Simulation summary

hexagonal LiScS₂ (space group P6̄m2), (112̄0) slab, 8.7 Å film
functional: GGA-PBE
electron affinity: 3.50 eV

rhombohedral Hg₂PBr (space group R3m), (112̄0) slab, 4.3 Å film
functional: revPBE
electron affinity: 3.13 eV

GeSb2Se2Te2, sheet
functional: rVV10
remark: doubtful
electron affinity: 5.52 eV

rhombohedral Bi₂Te₃, sheet, 2 layers
functional: r2SCAN+D3(BJ)
electron affinity: 4.38 eV
experiment: Bi2Te3 (R-3m): electron affinity 5.2 eV

HgSe, (110) film, about 9 Å thick, with S for the outermost Se
functional: HSE
electron affinity: 4.70 eV

InAl2NP2 (space group P3m1), (11-20) surface, 5.6 Å film
functional: GGA-PBE
electron affinity: 4.46 eV

trigonal MgBeO₂ (space group P3m1), (112̄0) slab, 7.5 Å film
functional: HSE06@PBE
electron affinity: 1.64 eV

CsRbI₂, (11-20) film, about 11 Å thick ({110} on the underlying cubic axes), with Tl for the outermost Rb
functional: HSE
electron affinity: 1.61 eV